a-SiO₂ with a surface OH coverage of 4.1 per nm², reaction O-H* + Hf(MeCp)2Me2 → O-Hf(MeCp)2Me* + CH4 (Hf(MeCp)2Me2 = dimethylbis(methylcyclopentadienyl)hafnium) at a full inhibitor layer of (dimethylamino)trimethylsilane (bound by SiMe3(NMe2) + H* → SiC3H9* + C2H7N; 2.8 per nm²), less one molecule per cell,, surface cell area 1.45 nm², p = 10 Pa / transition-state theory on optB88-vdW//r2SCAN+rVV10 (remark: not checked against measurements; one patch of a glass that a learned potential made; the slab has a lower form; with estimated vibrations) / log10(r_net / s⁻¹) per site at 150 °C, competing reactions neglected: -3.0 / log10(r_net / s⁻¹) per site at 250 °C, competing reactions neglected: -2.9 / log10(r_net / s⁻¹) per site at 350 °C, competing reactions neglected: -2.8